Calculated properties

Formula	Case	Theory	Remark	Theoretical energy gap Eg of the thin slab with its surface states prior to the reaction [eV]	Theoretical thin-slab bandgap (transition state, surface states included) [eV]	Theoretical energy gap Eg of the thin slab with its surface states after reaction, before product desorption [eV]
amorphous SiO2 with a surface F coverage of 4.1 nm⁻²	etch step (*O)2SiF2 + HCl(g) → (*O)SiClF2 + *OH (HCl breaking the Si-O back bond; once the site has reacted with 1 HF), cleavage of the 1.60 Å bond of the Si initially coordinated by F at 1.56 and 1.57 Å and O at 1.60 and 1.60 Å, cell area 1.45 nm²	r2SCAN+rVV10	one edge is a state of the slab's back; one patch of a glass that a learned potential made; one site of one small amorphous model; the surface is metastable, as it has a lower form	6.51	5.62	6.45